First-principles data

When TiO2 (anatase, 8 f.u.) with Sc on 2 of the Ti sites and 2 H in interstitial positions (lowest arrangement found, stress-free, space group P-1, the ideal anatase cell's axes a ≤ b, single domain at 0 K and fixed strain) is calculated with DFT (PBEsol) (remark: the same calculation in r2SCAN+rVV10 missed its lab check), the ΔD/(ε_0 ΔE) along a between E = ±1 MV/cm is 50.3, the field-induced polarization along a at 1 MV/cm is 4.37 μC cm⁻² and the dielectric energy density under a field of 1 MV/cm applied along a is 2.17 J/cm³. When a (001) superlattice of perovskite SrTiO3 and BaTiO3 (2 and 2 cation planes in turn, stress-free, space group Cm, pseudocubic axes a ≤ b, single domain at 0 K and fixed strain) is calculated with DFT (PBEsol) (remark: the same calculation in r2SCAN+rVV10 missed its lab check; seems to include a switch that may be irreversible; the cell is polar, so this may be a frozen ferroelectric's response; its symmetry isn't settled; omits the quantum motion that keeps real SrTiO3 non-polar), the mean out-of-plane relative permittivity over a field sweep of ±1 MV cm⁻¹ is 284, the polarization induced by 1 MV/cm (normal to the layers, in the stiffer sense) is 5.76 μC/cm², the energy density stored at 1 MV/cm (normal to the layers, in the stiffer sense) is 2.66 J/cm³, the polarization induced by 1 MV/cm (normal to the layers, in the softer sense) is 44.33 μC/cm² and the energy density stored at 1 MV/cm (normal to the layers, in the softer sense) is 5.03 J/cm³. When the perovskite compound SrHfO3 ((001) film at +1% biaxial strain, space group Pnma, pseudocubic axes a ≤ b, single domain at 0 K and fixed strain) is calculated with DFT (PBEsol) (remark: not checked against measurements), the large-signal out-of-plane permittivity over ±1 MV/cm is 29.6, the through-thickness polarization induced by a 1 MV/cm field is 2.53 μC cm⁻² and the out-of-plane energy storage density at 1 MV/cm is 1.27 J/cm³. We ran r2SCAN+rVV10 with PBEsol's Born charges and ε∞ on (Al + Sb)-doped rutile TiO2 (16-f.u. cell, Ti sites substituted with 1 Al and 1 Sb) (lowest arrangement found, stress-free, space group Fmm2, the ideal rutile cell's axes a ≤ b, single domain at 0 K and fixed strain) (remark: this method missed its lab check; the cell is polar, so this may be a frozen ferroelectric's response; undoped rutile TiO2 comes out much too soft) and found that its ε_r along c between E = −1 and +1 MV/cm is 212, its ΔP_c at 1 MV/cm (E ∥ c, stiffer sense) is 17.99 μC cm⁻², its electrostatic energy density stored under a c-axis field of 1 MV/cm in the stiffer sense is 8.09 J/cm³, its ΔP_c at 1 MV/cm (E ∥ c, softer sense) is 19.36 μC cm⁻² and its stored energy density at 1 MV/cm along c (softer field polarity) is 8.88 J/cm³. We ran DFT (LDA) on a perovskite SrTiO3 supercell of 8 formula units with 1 Ti replaced by Zn and 1 O removed (lowest arrangement found, stress-free, space group Pm, pseudocubic axes a ≤ b ≤ c, single domain at 0 K and fixed strain) (remark: the same calculation in r2SCAN+rVV10 missed its lab check; the cell is polar, so this may be a frozen ferroelectric's response; omits the quantum motion that keeps real SrTiO3 non-polar) and found that its ε_r along c between E = −1 and +1 MV/cm is 115, its electric-field-induced polarisation in the c direction at 1 MV/cm is 10.10 μC cm⁻² and its volumetric capacitive energy density at 1 MV cm⁻¹ along c is 4.25 J/cm³. We ran DFT (PBEsol) on the 4-formula-unit SrTiO3 perovskite supercell with 1 Ba substituted for Sr ((001) film at 0% biaxial strain, space group Pm, pseudocubic axes a ≤ b, single domain at 0 K and fixed strain) (remark: the same calculation in r2SCAN+rVV10 missed its lab check; for one orientation of the dopants; seems to include a switch that may be irreversible; the cell is polar, so this may be a frozen ferroelectric's response; omits the quantum motion that keeps real SrTiO3 non-polar) and found that its large-signal out-of-plane permittivity over ±1 MV/cm is 267, its out-of-plane induced polarization at 1 MV/cm (stiffer sense) is 9.69 μC cm⁻² and its dielectric energy storage density under 1 MV/cm perpendicular to the film for the stiffer field sign is 4.06 J/cm³. We ran r2SCAN+rVV10 with PBEsol's Born charges and ε∞ on Be-substituted rocksalt MgO (4 Be_Mg per 16-f.u. cell) (one quasi-random cell, (111) film clamped to the lattice of VN, space group P1, pseudocubic axes a ≤ b ≤ c, single domain at 0 K and fixed strain) (remark: not checked against measurements; for one orientation of the dopants; r2SCAN+rVV10 misses the rise in permittivity seen in real (Be,Mg)O films) and found that its large-signal out-of-plane permittivity over ±1 MV/cm is 10.0, its through-thickness polarization induced by a 1 MV/cm field is 0.80 μC cm⁻² and its out-of-plane energy storage density at 1 MV/cm is 0.40 J/cm³. We ran DFT (PBEsol) on the anatase polymorph of TiO2 with substitution of 1 Ti by Be and 2 O by F in every 16 formula units (lowest arrangement found, stress-free, space group P1, the ideal anatase cell's axes a ≤ b, single domain at 0 K and fixed strain) (remark: the same calculation in r2SCAN+rVV10 missed its lab check; the cell is polar, so this may be a frozen ferroelectric's response) and found that its relative permittivity ε_r in the b direction from the D–E chord between ±1 MV/cm is 59.8, its induced dipole moment per unit volume along b at 1 MV/cm (dielectrically stiffer sense) is 5.16 μC cm⁻², its energy-storage density W at E = 1 MV/cm (E ∥ b, stiffer polarity) is 2.55 J/cm³, its electric-field-induced polarisation under 1 MV/cm in the more polarisable sense of the b axis is 5.24 μC cm⁻² and its volumetric capacitive energy density at 1 MV cm⁻¹ along b, for the field sign giving the larger induced polarization is 2.61 J/cm³. We ran DFT (PBEsol) on the 8-formula-unit CaTiO3 perovskite supercell with 3 Zr substituted for Ti (one quasi-random cell, stress-free, space group P1, pseudocubic axes a ≤ b ≤ c, single domain at 0 K and fixed strain) (remark: the same calculation in r2SCAN+rVV10 missed its lab check; the field probably drives it into or near another form; the cell is polar, so this may be a frozen ferroelectric's response; r2SCAN+rVV10 overestimates undoped CaTiO3's permittivity) and found that its ΔD/(ε_0 ΔE) along a between E = ±1 MV/cm is 98.7, its a-axis polarisation induced by a field of 1 MV/cm in the less polarisable sense is 6.07 μC cm⁻², its volumetric energy density on charging to 1 MV cm⁻¹ in the dielectrically stiffer sense along a is 2.89 J/cm³, its a-axis polarisation induced by a field of 1 MV/cm in the more polarisable sense is 11.24 μC cm⁻² and its ESD at 1 MV/cm along a (softer bias polarity) is 5.79 J/cm³. When anatase TiO2 with 6 Sn for Ti in 8 formula units (one quasi-random cell, stress-free, space group C2/m, the ideal anatase cell's axes a ≤ b, single domain at 0 K and fixed strain) is calculated with DFT (LDA) (remark: the same calculation in r2SCAN+rVV10 missed its lab check), the relative permittivity ε_r in the b direction from the D–E chord between ±1 MV/cm is 14.2, the induced dipole moment per unit volume along b in a 1 MV/cm field is 1.17 μC cm⁻² and the dielectric energy density at an applied field of 1 MV/cm in the b direction is 0.58 J/cm³. When the 8-formula-unit BaTiO3 perovskite supercell with 3 Zr substituted for Ti (one quasi-random cell, stress-free, space group Cm, pseudocubic axes a ≤ b ≤ c, single domain at 0 K and fixed strain) is calculated with r2SCAN+rVV10 with PBEsol's Born charges and ε∞ (remark: this method missed its lab check; the cell is polar, so this may be a frozen ferroelectric's response), the ΔD/(ε_0 ΔE) along a between E = ±1 MV/cm is 50.6, the a-axis polarisation induced by a field of 1 MV/cm in the less polarisable sense is 4.30 μC cm⁻², the volumetric energy density on charging to 1 MV cm⁻¹ in the dielectrically stiffer sense along a is 2.11 J/cm³, the a-axis polarisation induced by a field of 1 MV/cm in the more polarisable sense is 4.49 μC cm⁻² and the ESD at 1 MV/cm along a (softer bias polarity) is 2.23 J/cm³. We ran DFT (LDA) on rutile TiO2 ((001) film at -1% biaxial strain, space group P42/mnm, the ideal rutile cell's axes a ≤ b, single domain at 0 K and fixed strain) (remark: the same calculation in r2SCAN+rVV10 missed its lab check; undoped rutile TiO2 comes out much too soft) and found that its large-signal out-of-plane permittivity over ±1 MV/cm is 230, its through-thickness polarization induced by a 1 MV/cm field is 20.28 μC cm⁻² and its out-of-plane energy storage density at 1 MV/cm is 9.55 J/cm³. When rock-salt MgO ((001) film at +2% biaxial strain, space group I4/mmm, pseudocubic axes a ≤ b, single domain at 0 K and fixed strain) is calculated with r2SCAN+rVV10 with PBEsol's Born charges and ε∞ (remark: not checked against measurements; r2SCAN+rVV10 misses the rise in permittivity seen in real (Be,Mg)O films), the large-signal out-of-plane permittivity over ±1 MV/cm is 8.10, the through-thickness polarization induced by a 1 MV/cm field is 0.63 μC cm⁻² and the out-of-plane energy storage density at 1 MV/cm is 0.31 J/cm³. We ran DFT (LDA) on a perovskite SrTiO3 supercell of 8 formula units with 1 Ti replaced by W and 1 Sr removed (lowest arrangement found, stress-free, space group R3, pseudocubic axes a ≤ b ≤ c, single domain at 0 K and fixed strain) (remark: the same calculation in r2SCAN+rVV10 missed its lab check; the field probably drives it into or near another form; the cell is polar, so this may be a frozen ferroelectric's response; omits the quantum motion that keeps real SrTiO3 non-polar) and found that its ε_r along c between E = −1 and +1 MV/cm is 183, its ΔP_c at 1 MV/cm (E ∥ c, stiffer sense) is 7.90 μC cm⁻², its electrostatic energy density stored under a c-axis field of 1 MV/cm in the stiffer sense is 3.65 J/cm³, its ΔP_c at 1 MV/cm (E ∥ c, softer sense) is 24.36 μC cm⁻² and its stored energy density at 1 MV/cm along c (softer field polarity) is 12.88 J/cm³. We ran DFT (PBEsol) on Be-substituted rocksalt MgO (4 Be_Mg per 16-f.u. cell) (one quasi-random cell, stress-free, space group P1, pseudocubic axes a ≤ b ≤ c, single domain at 0 K and fixed strain) (remark: not checked against measurements; r2SCAN+rVV10 misses the rise in permittivity seen in real (Be,Mg)O films) and found that its ε_r along c between E = −1 and +1 MV/cm is 10.6, its ΔP_c at 1 MV/cm (E ∥ c, stiffer sense) is 0.85 μC cm⁻², its electrostatic energy density stored under a c-axis field of 1 MV/cm in the stiffer sense is 0.42 J/cm³, its ΔP_c at 1 MV/cm (E ∥ c, softer sense) is 0.85 μC cm⁻² and its stored energy density at 1 MV/cm along c (softer field polarity) is 0.43 J/cm³. When Ga-doped anatase TiO2 with 2 Ga substituting for Ti and 1 oxygen vacancy per 16 formula units (lowest arrangement found, stress-free, space group P2/m, the ideal anatase cell's axes a ≤ b, single domain at 0 K and fixed strain) is calculated with DFT (LDA) (remark: the same calculation in r2SCAN+rVV10 missed its lab check; its symmetry isn't settled), the relative permittivity ε_r in the b direction from the D–E chord between ±1 MV/cm is 44.9, the induced dipole moment per unit volume along b in a 1 MV/cm field is 3.89 μC cm⁻² and the dielectric energy density at an applied field of 1 MV/cm in the b direction is 1.94 J/cm³. When (Ga + Sb)-doped rutile TiO2 (8-f.u. cell, Ti sites substituted with 2 Ga and 2 Sb) (lowest arrangement found, stress-free, space group Cmmm, the ideal rutile cell's axes a ≤ b, single domain at 0 K and fixed strain) is calculated with r2SCAN+rVV10 with PBEsol's Born charges and ε∞ (remark: this method missed its lab check; undoped rutile TiO2 comes out much too soft), the ε_r along c between E = −1 and +1 MV/cm is 78.9, the electric-field-induced polarisation in the c direction at 1 MV/cm is 6.90 μC cm⁻² and the volumetric capacitive energy density at 1 MV cm⁻¹ along c is 3.32 J/cm³. We ran DFT (LDA) on a rutile TiO2 supercell (16 formula units) containing 1 oxygen vacancy and 2 Al substituting for Ti (lowest arrangement found, (101) film at -1% biaxial strain, space group P1, the ideal rutile cell's axes, single domain at 0 K and fixed strain) (remark: the same calculation in r2SCAN+rVV10 missed its lab check; the rutile cell can't hold a distortion that may lower it; for one orientation of the dopants; the cell is polar, so this may be a frozen ferroelectric's response; undoped rutile TiO2 comes out much too soft) and found that its large-signal out-of-plane permittivity over ±1 MV/cm is 163, its out-of-plane induced polarization at 1 MV/cm (stiffer sense) is 13.96 μC cm⁻² and its dielectric energy storage density under 1 MV/cm perpendicular to the film for the stiffer field sign is 5.98 J/cm³. We ran DFT (LDA) on Sr3Ti2O7 in the Ruddlesden-Popper structure with 1 substitutional Ba on the Sr sublattice per 2-formula-unit cell (stress-free, space group Cmmm, the ideal Ruddlesden-Popper cell's axes a ≤ b, single domain at 0 K and fixed strain) (remark: the same calculation in r2SCAN+rVV10 missed its lab check) and found that its relative permittivity ε_r in the b direction from the D–E chord between ±1 MV/cm is 112, its induced dipole moment per unit volume along b in a 1 MV/cm field is 9.85 μC cm⁻² and its dielectric energy density at an applied field of 1 MV/cm in the b direction is 4.58 J/cm³. When a (110) superlattice of perovskite SrTiO3 and LaAlO3 (3 and 1 cation planes in turn, stress-free, space group Pmma, pseudocubic axes a ≤ b, single domain at 0 K and fixed strain) is calculated with DFT (PBEsol) (remark: the same calculation in r2SCAN+rVV10 missed its lab check; its symmetry isn't settled; omits the quantum motion that keeps real SrTiO3 non-polar), the mean out-of-plane relative permittivity over a field sweep of ±1 MV cm⁻¹ is 103, the polarization change ΔP_⊥ under 1 MV/cm applied normal to the layers is 9.01 μC cm⁻² and the stored energy density at an out-of-plane field of 1 MV/cm is 4.40 J/cm³. We ran r2SCAN+rVV10 with PBEsol's Born charges and ε∞ on perovskite NdInO3 (stress-free, space group Pnma, pseudocubic axes a ≤ b ≤ c, single domain at 0 K and fixed strain) (remark: not checked against measurements) and found that its ΔD/(ε_0 ΔE) along a between E = ±1 MV/cm is 23.5, its field-induced polarization along a at 1 MV/cm is 2.00 μC cm⁻² and its dielectric energy density under a field of 1 MV/cm applied along a is 0.99 J/cm³. We ran DFT (LDA) on CaTiO3 (perovskite, 8 f.u.) with 1 Al-for-Ti and 1 Nb-for-Ti substitutions (lowest arrangement found, stress-free, space group P-1, pseudocubic axes a ≤ b ≤ c, single domain at 0 K and fixed strain) (remark: the same calculation in r2SCAN+rVV10 missed its lab check; r2SCAN+rVV10 overestimates undoped CaTiO3's permittivity) and found that its ε_r along c between E = −1 and +1 MV/cm is 103, its electric-field-induced polarisation in the c direction at 1 MV/cm is 9.01 μC cm⁻² and its volumetric capacitive energy density at 1 MV cm⁻¹ along c is 4.06 J/cm³. When the perovskite compound SrTiO3 ((110) film at +3% biaxial strain, space group Cc, pseudocubic axes a ≤ b, single domain at 0 K and fixed strain) is calculated with r2SCAN+rVV10 with PBEsol's Born charges and ε∞ (remark: this method missed its lab check; the field probably drives it into or near another form; the cell is polar, so this may be a frozen ferroelectric's response; omits the quantum motion that keeps real SrTiO3 non-polar), the large-signal out-of-plane permittivity over ±1 MV/cm is 246, the through-thickness polarization induced by a 1 MV/cm field is 21.70 μC cm⁻² and the out-of-plane energy storage density at 1 MV/cm is 11.78 J/cm³. We ran DFT (LDA) on the 4-formula-unit SrTiO3 perovskite supercell with 3 Ba substituted for Sr (lowest arrangement found, (001) film at -2% biaxial strain, space group P4mm, pseudocubic axes a ≤ b, single domain at 0 K and fixed strain) (remark: the same calculation in r2SCAN+rVV10 missed its lab check; for one orientation of the dopants; the cell is polar, so this may be a frozen ferroelectric's response; omits the quantum motion that keeps real SrTiO3 non-polar) and found that its large-signal out-of-plane permittivity over ±1 MV/cm is 32.0, its out-of-plane induced polarization at 1 MV/cm (stiffer sense) is 2.61 μC cm⁻² and its dielectric energy storage density under 1 MV/cm perpendicular to the film for the stiffer field sign is 1.28 J/cm³. When TiO2 (anatase, 8 f.u.) with Bi on 1 of the Ti sites and 1 H in interstitial positions (lowest arrangement found, stress-free, space group P1, the ideal anatase cell's axes a ≤ b, single domain at 0 K and fixed strain) is calculated with DFT (LDA) (remark: the same calculation in r2SCAN+rVV10 missed its lab check; the cell is polar, so this may be a frozen ferroelectric's response), the ΔD/(ε_0 ΔE) along a between E = ±1 MV/cm is 41.2, the a-axis polarisation induced by a field of 1 MV/cm in the less polarisable sense is 3.53 μC cm⁻², the volumetric energy density on charging to 1 MV cm⁻¹ in the dielectrically stiffer sense along a is 1.75 J/cm³, the a-axis polarisation induced by a field of 1 MV/cm in the more polarisable sense is 3.59 μC cm⁻² and the ESD at 1 MV/cm along a (softer bias polarity) is 1.79 J/cm³. When Ruddlesden-Popper Sr2TiO4 with 1 Ca for Sr in 4 formula units (stress-free, space group Cm, the ideal Ruddlesden-Popper cell's axes a ≤ b, single domain at 0 K and fixed strain) is calculated with DFT (PBEsol) (remark: the same calculation in r2SCAN+rVV10 missed its lab check; the cell is polar, so this may be a frozen ferroelectric's response), the ΔD/(ε_0 ΔE) along a between E = ±1 MV/cm is 79.6, the field-induced polarization along a at 1 MV/cm is 6.96 μC cm⁻² and the dielectric energy density under a field of 1 MV/cm applied along a is 3.37 J/cm³. We ran DFT (PBEsol) on Sr-doped anatase TiO2 with 1 Sr substituting for Ti and 1 oxygen vacancy per 16 formula units (lowest arrangement found, stress-free, space group Pm, the ideal anatase cell's axes a ≤ b, single domain at 0 K and fixed strain) (remark: the same calculation in r2SCAN+rVV10 missed its lab check; the cell is polar, so this may be a frozen ferroelectric's response) and found that its relative permittivity ε_r in the b direction from the D–E chord between ±1 MV/cm is 65.3, its induced dipole moment per unit volume along b in a 1 MV/cm field is 5.70 μC cm⁻² and its dielectric energy density at an applied field of 1 MV/cm in the b direction is 2.66 J/cm³. When the anatase polymorph of TiO2 with substitution of 1 Ti by Gd and 1 O by F in every 8 formula units (lowest arrangement found, stress-free, space group Cm, the ideal anatase cell's axes a ≤ b, single domain at 0 K and fixed strain) is calculated with DFT (LDA) (remark: the same calculation in r2SCAN+rVV10 missed its lab check; the cell is polar, so this may be a frozen ferroelectric's response), the relative permittivity ε_r in the b direction from the D–E chord between ±1 MV/cm is 75.1, the induced dipole moment per unit volume along b in a 1 MV/cm field is 6.56 μC cm⁻² and the dielectric energy density at an applied field of 1 MV/cm in the b direction is 3.13 J/cm³. When (In + Ta)-doped rutile TiO2 (8-f.u. cell, Ti sites substituted with 2 In and 2 Ta) (lowest arrangement found, stress-free, space group Ima2, the ideal rutile cell's axes a ≤ b, single domain at 0 K and fixed strain) is calculated with DFT (PBEsol) (remark: the same calculation in r2SCAN+rVV10 missed its lab check; undoped rutile TiO2 comes out much too soft), the relative permittivity ε_r in the b direction from the D–E chord between ±1 MV/cm is 89.3, the induced dipole moment per unit volume along b in a 1 MV/cm field is 7.82 μC cm⁻² and the dielectric energy density at an applied field of 1 MV/cm in the b direction is 3.69 J/cm³. When rutile TiO2 ((111) film strained 25% of the way to the lattice of WO2, space group C2/c, the ideal rutile cell's axes a ≤ b, single domain at 0 K and fixed strain) is calculated with DFT (LDA) (remark: the same calculation in r2SCAN+rVV10 missed its lab check; undoped rutile TiO2 comes out much too soft), the large-signal out-of-plane permittivity over ±1 MV/cm is 215, the through-thickness polarization induced by a 1 MV/cm field is 18.97 μC cm⁻² and the out-of-plane energy storage density at 1 MV/cm is 9.13 J/cm³. We ran r2SCAN+rVV10 with PBEsol's Born charges and ε∞ on the anatase polymorph of TiO2 with substitution of 1 Ti by Y and 1 O by F in every 8 formula units (lowest arrangement found, stress-free, space group Cm, the ideal anatase cell's axes a ≤ b, single domain at 0 K and fixed strain) (remark: this method missed its lab check; functionals give different space groups; the cell is polar, so this may be a frozen ferroelectric's response) and found that its relative permittivity ε_r in the b direction from the D–E chord between ±1 MV/cm is 117, its induced dipole moment per unit volume along b in a 1 MV/cm field is 10.23 μC cm⁻² and its dielectric energy density at an applied field of 1 MV/cm in the b direction is 3.94 J/cm³. We ran DFT (LDA) on Be-substituted rocksalt MgO (1 Be_Mg per 16-f.u. cell) ((001) film clamped to the lattice of NbN, space group Cm, pseudocubic axes a ≤ b, single domain at 0 K and fixed strain) (remark: not checked against measurements; r2SCAN+rVV10 misses the rise in permittivity seen in real (Be,Mg)O films) and found that its large-signal out-of-plane permittivity over ±1 MV/cm is 7.82, its out-of-plane induced polarization at 1 MV/cm (stiffer sense) is 0.60 μC cm⁻² and its dielectric energy storage density under 1 MV/cm perpendicular to the film for the stiffer field sign is 0.30 J/cm³.